DFT results

[r2SCAN+rVV10] MoHg₇Tl₁₆Te₁₆ in Cm: total magnetic moment per atom = 0.00 μ_B/atom
[r2SCAN] RhNi₂Hf in P4/mmm: total magnetic moment per atom = 0.17 μ_B/atom
[the study of doping limits (r2SCAN, against HSE06's band edges)] Sn₂TiO₄ in P4₂/mbc: n-type pinning energy below the CBM = 0.30 eV
[r2SCAN] (0001) WZnN₂ surface in P6₃/mmc: surface energy σ = 1.51 J m⁻²
[r2SCAN] (10-11) Mo₆YSe₈ surface in R-3: surface energy σ = 0.43 J m⁻²
[r2SCAN] CuZn3InS5 in Cm: formation enthalpy = -0.82 eV per atom
[r2SCAN] FeTbSi₂ in Cmcm: shear modulus of elasticity = 68 GPa, elastic modulus = 171 GPa
[r2SCAN] (210) Hf₃Ge surface in P4₂/n: work function = 3.56 eV
[HSE06] tristrontium aluminate (Sr₃Al₂O₆) in P2₁/c: computed energy gap = 4.43 eV; vs lab value: Sr3Al2O6 (Pa-3): band gap 6.3 eV
[r2SCAN] V₂₄ZnSr₁₁O₇₂ in Pm: formation enthalpy = -2.77 eV per atom
[r2SCAN] CaGeN in P4/nmm: density ρ = 4.42 g/cm3, formation energy with respect to competing phases = 33 meV per atom, cohesive energy = 4.36 eV per atom, DOS at EF = 0.17 per eV per atom
[r2SCAN] (100) TiCuNaS₃ surface in Pnma: surface energy σ = 0.38 J m⁻²
[an optimally tuned hybrid (PBE-based)] zinc blende cadmium telluride: tuned SR EXX fraction = 32.0 %, spread of the WF selected for tuning = 3.55 Å²
[r2SCAN+U] (001) VMnO₄ surface in Imma: adsorption energy of atomic hydrogen on a surface anion = -0.95 eV
[r2SCAN+D4] (201) BiSbS₃ surface in Pnma: surface energy σ = 0.33 J m⁻²
[HSE06] strontium titanium oxide (SrTiO₃) in P6₃/mmc: computed energy gap = 3.34 eV; vs lab value: SrTiO3 (Pm-3m): band gap 3.2 eV (298 K)
[HSE06+D3] Cd₂SbBr in I-42d: computed energy gap = 1.27 eV
[r2SCAN] Nd2CuSn6 in Cmmm, (130) surface: work function = 4.32 eV
[HSE06] ScAgTe₂ in P-3m1: computed smallest direct band-gap energy Eg,dir = 1.68 eV, computed band gap with SOC = 0.54 eV
[r2SCAN] Ir₁₃Fe₃ in Im-3m: shear modulus of elasticity = 185 GPa, elastic modulus = 465 GPa
[r2SCAN] GaTi₃C₂ MAX phase: shear modulus of elasticity = 137 GPa, elastic modulus = 324 GPa
[r2SCAN] Ga₃La₅F in P4/ncc, NSP calculation: density ρ = 6.19 g/cm3, cohesive energy = 4.37 eV per atom, DOS at EF = 0.626 per eV per atom
[r2SCAN] Rh₃FeO₈ in Immm: density ρ = 6.83 g/cm3, formation energy with respect to competing phases = 24 meV per atom, cohesive energy = 4.69 eV per atom, DOS at EF = 0.36 per eV per atom
[r2SCAN] Sn₈Fe₇Cu₁₆SrSe₃₂ in I-42m: computed energy gap = 0.38 eV
[r2SCAN+rVV10] Ag₄Mg₂Sr in I4/mmm: shear modulus of elasticity = 23 GPa, elastic modulus = 62 GPa
[a calculation of effective masses (r2SCAN on HSE06's structure, without spin-orbit coupling)] CdAl4Sb4S in R3m: average effective mass of holes = 0.58 mₑ, lowest hole effective mass in any crystal direction = 0.39 mₑ, hole effective mass in the heaviest direction = 7.82 mₑ, density of states effective mass of holes mdh = 1.27 mₑ, vertical energy spacing from the valence band edge to the next band below = 0.00 eV, smallest separation ΔE_min to the next band for near-edge hole states = 0.00 eV
[r2SCAN] Mg₅TeS₄ in I4/mmm: bulk modulus B0 = 68 GPa
[r2SCAN, of the electrons alone, at long wavelengths] Gd2S3-type Y2O3 in Pnma: refractive index n = 2.096, optical anisotropy Δn = 0.059; vs lab value: Y2O3 (cubic, Ia-3): refractive index 1.93 (at 589 nm)
[r2SCAN] (001) TaHfB₂ surface in Amm2: F adsorption energy (r2SCAN) = -2.719 eV
[r2SCAN] SrLaZnRuO6 in P21, neutral O vacancy: net moment change per monovacancy (ΔM_vac) = 0.27 μ_B
[r2SCAN+rVV10] ScO in Fm-3m: formation enthalpy = -3.19 eV per atom
[r2SCAN+rVV10] Bi₂Se in P-3m1: interlayer sliding barrier = 5.92 meV/Å², energy barrier for interlayer sliding at the more resistant gap if two exist = 5.92 meV/Å²